Calculated properties

compound & space group & method & result \\
\hline
m = 4 monophosphate tungsten bronze W2O4(PO4) & - & r2SCAN+U & average Bader volume per W atom 9.0 Å^3; average Bader volume per P atom 2.7 Å^3; average Bader volume per O atom 15.4 Å^3 \\
Mn3FeN3 & No. 194 & r2SCAN meta-GGA & Mn-3d N(EF) per eV per Mn atom 0.33; Fe-3d N(EF) per eV per Fe atom 0.70; N-2p N(EF) per eV per N atom 0.13 \\
Sr2Au7Ga2 & No. 12 & r2SCAN meta-GGA & average interband contribution to Im(ε) in the 800–2500 nm range 42 \\
InAlN2 & No. 33 & r2SCAN meta-GGA & K/μ 1.94; longitudinal speed of sound 7.28 km/s; speed of sound (transverse waves) 4.02 km/s; average speed of sound 4.48 km/s; Debye temperature (ΘD) 572 K; κph,min 1.6 W m⁻¹ K⁻¹ \\
Co2(SeO3)F2 & Pnma & r2SCAN+U & mh* along c 11 mₑ; b-axis hole mass mh,b 26 mₑ; hole effective mass along a 32 mₑ \\
YMg11Pd & C2/m & r2SCAN meta-GGA & width of the hyperbolic region 0.00 eV; average interband contribution to Im(ε) in the 800–2500 nm range 48 \\
Cs2RbAsO4 & No. 44 & r2SCAN meta-GGA & electron effective mass along the b axis 0.45 mₑ; effective electron mass in the c direction 0.48 mₑ; effective electron mass in the a direction 0.50 mₑ \\
C7H4AgBrO3 & No. 14 & r2SCAN+rVV10 & single-crystal elastic constant C44 6.7 GPa; single-crystal elastic constant C55 5.1 GPa; single-crystal elastic constant C66 13.6 GPa; single-crystal elastic constant C15 -0.9 GPa; single-crystal elastic constant C25 -2.6 GPa; single-crystal elastic constant C35 -8.5 GPa \\